Computed values

* BaCuTiSe3 (Cmcm, orthorhombic): r2SCAN Ba 5p PDOS per atom integrated over occupied states 6.0, occupied Ba 5p band center relative to the valence band maximum -13.56 eV, Cu 3d PDOS per atom integrated over occupied states 9.7, occupied Cu 3d band center relative to the valence band maximum -2.59 eV, Ti 3d PDOS per atom integrated over occupied states 2.7, occupied Ti 3d band center relative to the valence band maximum -2.08 eV
* ReSi (P213): r2SCAN Re 5d PDOS per atom integrated over occupied states 6.2, centroid of the occupied Re 5d PDOS (EF = 0) -3.38 eV, Si 3p PDOS per atom integrated over occupied states 2.7, centroid of the occupied Si 3p PDOS (EF = 0) -5.01 eV